formula & symmetry & case & method & ΔE$_{f}$ [eV] \\
\hline
Zn$_{2}$CdSTe$_{2}$ & C222, no. 21 & neutral antisite cadmium on the zinc sublattice, 24-atom cell, μ$_{i}$ = μ$_{i}$(pure element) & PBEsol & 0.01 \\